Relaxed structures from a DFT study of interstitial O at the 1/2⟨110⟩ 60° dislocation in Au (Fm-3m)

They can include metastable forms and reference structures, such as a clean host or a free molecule. Learned potentials proposed many of the starting structures, and made any amorphous part.

The defect in the perfect supercell (Au243O), relaxed in PBEsol with the first 33 atoms held:
244
Lattice="22.5026 0 1.4436 12.5015 21.2157 1.4436 0 0 8.6613" pbc="T T T"
Au 5.834 4.715 1.444
Au 12.502 7.072 1.444
Au 6.667 2.357 2.887
Au 3.334 4.715 2.887
Au 8.334 4.715 2.887
Au 25.003 7.072 2.887
Au 16.669 9.429 2.887
Au 21.669 9.429 2.887
Au 18.336 11.787 2.887
Au 5.834 4.715 4.331
Au 12.502 7.072 4.331
Au 22.503 7.072 4.331
Au 19.169 9.429 4.331
Au 6.667 2.357 5.774
Au 3.334 4.715 5.774
Au 8.334 4.715 5.774
Au 25.003 7.072 5.774
Au 16.669 9.429 5.774
Au 21.669 9.429 5.774
Au 18.336 11.787 5.774
Au 5.834 4.715 7.218
Au 12.502 7.072 7.218
Au 22.503 7.072 7.218
Au 19.169 9.429 7.218
Au 6.667 2.357 8.661
Au 3.334 4.715 8.661
Au 8.334 4.715 8.661
Au 25.003 7.072 8.661
Au 16.669 9.429 8.661
Au 21.669 9.429 8.661
Au 18.336 11.787 8.661
Au 22.503 7.072 10.105
Au 19.169 9.429 10.105
Au 2.51 0.004 1.423
Au 7.496 0.002 1.432
Au 12.483 0.011 1.423
Au 17.488 0.057 1.411
Au 4.171 2.36 1.437
Au 9.162 2.361 1.441
Au 14.158 2.375 1.427
Au 19.173 2.382 1.423
Au 10.833 4.717 1.441
Au 15.832 4.727 1.436
Au 7.501 7.067 1.439
Au 17.502 7.078 1.44
Au 9.169 9.419 1.437
Au 14.17 9.429 1.438
Au 10.841 11.771 1.423
Au 15.839 11.782 1.439
Au 12.517 14.133 1.419
Au 14.187 16.499 1.413
Au 14.976 0.048 2.846
Au 10.022 14.094 2.84
Au 30.015 14.084 2.849
Au 11.728 16.495 2.836
Au 33.4 18.866 2.842
Au 0.017 0.001 2.865
Au 5.002 0.002 2.872
Au 9.994 0.003 2.874
Au 20.046 0.061 2.865
Au 1.675 2.36 2.875
Au 11.663 2.361 2.877
Au 16.667 2.372 2.879
Au 21.684 2.378 2.873
Au 13.331 4.723 2.881
Au 18.335 4.725 2.878
Au 23.34 4.72 2.884
Au 5 7.068 2.885
Au 10.001 7.068 2.883
Au 15.001 7.077 2.882
Au 20.003 7.077 2.885
Au 6.669 9.42 2.878
Au 11.671 9.422 2.88
Au 26.668 9.42 2.879
Au 8.334 11.773 2.88
Au 13.338 11.783 2.875
Au 23.327 11.781 2.875
Au 28.333 11.763 2.866
Au 15.007 14.142 2.872
Au 19.996 14.141 2.874
Au 24.981 14.133 2.865
Au 16.676 16.499 2.866
Au 21.655 16.5 2.87
Au 26.61 16.495 2.855
Au 31.657 16.512 2.89
Au 28.351 18.847 2.909
Au 13.351 18.862 2.87
Au 18.334 18.859 2.864
Au 23.312 18.86 2.863
Au 29.068 16.347 4.186
Au 30.956 19.003 4.179
Au 2.509 0.005 4.312
Au 7.499 0.001 4.317
Au 12.488 0.008 4.319
Au 4.172 2.36 4.324
Au 9.164 2.359 4.326
Au 14.158 2.376 4.318
Au 19.163 2.372 4.314
Au 10.833 4.714 4.327
Au 15.834 4.727 4.322
Au 20.836 4.722 4.323
Au 7.5 7.067 4.327
Au 17.503 7.077 4.326
Au 9.169 9.418 4.321
Au 14.169 9.431 4.324
Au 24.166 9.425 4.327
Au 10.843 11.769 4.318
Au 15.838 11.785 4.324
Au 20.831 11.785 4.325
Au 25.822 11.767 4.318
Au 12.511 14.137 4.312
Au 17.5 14.143 4.319
Au 22.491 14.139 4.313
Au 27.459 14.085 4.31
Au 14.191 16.498 4.308
Au 19.165 16.5 4.31
Au 24.149 16.495 4.32
Au 15.845 18.86 4.307
Au 20.824 18.86 4.311
Au 25.77 18.863 4.289
Au 31.868 16.372 5.748
O 29.995 17.697 5.749
Au 13.351 18.864 5.742
Au 0.019 0.011 5.757
Au 5.004 0.003 5.756
Au 9.993 0.002 5.763
Au 14.975 0.056 5.792
Au 20.042 0.057 5.754
Au 1.675 2.363 5.764
Au 11.663 2.361 5.766
Au 16.667 2.374 5.752
Au 21.682 2.376 5.759
Au 13.332 4.723 5.768
Au 18.334 4.725 5.764
Au 23.339 4.719 5.769
Au 5 7.067 5.771
Au 10.002 7.068 5.77
Au 15.003 7.077 5.77
Au 20.004 7.076 5.772
Au 6.667 9.419 5.765
Au 11.671 9.421 5.767
Au 26.67 9.422 5.766
Au 8.334 11.772 5.753
Au 13.338 11.784 5.764
Au 23.327 11.784 5.764
Au 28.341 11.773 5.759
Au 10.025 14.097 5.783
Au 15.006 14.141 5.761
Au 19.998 14.143 5.759
Au 24.983 14.143 5.756
Au 30.007 14.156 5.758
Au 11.727 16.497 5.778
Au 16.675 16.5 5.753
Au 21.655 16.5 5.755
Au 26.667 16.507 5.758
Au 18.334 18.859 5.753
Au 23.307 18.862 5.758
Au 33.335 18.852 5.753
Au 28.117 18.991 5.779
Au 29.995 21.203 5.756
Au 2.515 0.005 7.198
Au 7.497 0.002 7.204
Au 12.481 0.012 7.214
Au 17.486 0.062 7.22
Au 4.173 2.36 7.212
Au 9.163 2.362 7.212
Au 14.159 2.376 7.214
Au 19.172 2.381 7.207
Au 10.833 4.716 7.212
Au 15.833 4.727 7.206
Au 20.837 4.724 7.21
Au 7.501 7.066 7.213
Au 17.502 7.077 7.214
Au 9.171 9.418 7.207
Au 14.17 9.428 7.21
Au 24.166 9.425 7.213
Au 10.843 11.771 7.209
Au 15.839 11.783 7.21
Au 20.832 11.784 7.212
Au 25.822 11.768 7.204
Au 12.516 14.134 7.208
Au 17.503 14.142 7.205
Au 22.491 14.14 7.202
Au 27.459 14.088 7.2
Au 14.187 16.499 7.203
Au 19.165 16.5 7.199
Au 24.148 16.497 7.193
Au 15.845 18.86 7.192
Au 20.823 18.86 7.199
Au 25.762 18.867 7.237
Au 29.055 16.365 7.331
Au 30.933 19.009 7.335
Au 0.021 0.013 8.635
Au 5.004 0.001 8.646
Au 9.986 0.008 8.65
Au 20.011 0.016 8.641
Au 1.675 2.364 8.648
Au 16.655 2.388 8.649
Au 21.675 2.367 8.646
Au 8.346 11.758 8.644
Au 15.013 14.136 8.646
Au 19.996 14.143 8.646
Au 24.981 14.132 8.648
Au 10.006 14.16 8.642
Au 11.658 16.494 8.636
Au 16.675 16.5 8.64
Au 21.657 16.499 8.641
Au 31.652 16.514 8.611
Au 13.367 18.857 8.635
Au 18.335 18.86 8.639
Au 28.344 18.85 8.629
Au 11.657 2.367 8.653
Au 13.331 4.722 8.655
Au 18.335 4.731 8.652
Au 23.338 4.718 8.656
Au 4.999 7.066 8.659
Au 10.002 7.067 8.657
Au 15.001 7.078 8.657
Au 20.004 7.078 8.659
Au 6.668 9.414 8.651
Au 11.672 9.423 8.654
Au 26.668 9.419 8.654
Au 13.344 11.778 8.65
Au 23.328 11.781 8.653
Au 28.331 11.764 8.65
Au 30.014 14.091 8.658
Au 26.605 16.496 8.665
Au 23.309 18.861 8.655
Au 33.394 18.866 8.654
Au 20.838 4.726 10.097
Au 24.168 9.426 10.101
Au 20.83 11.784 10.098
Au 25.83 11.778 10.092
Au 17.503 14.141 10.093
Au 22.486 14.14 10.088
Au 27.492 14.13 10.085
Au 19.164 16.5 10.085
Au 24.134 16.503 10.088
Au 29.161 16.495 10.09
Au 15.843 18.86 10.082
Au 20.823 18.859 10.086
Au 25.841 18.867 10.094
Au 30.842 18.868 10.087
Au 27.494 21.201 10.093
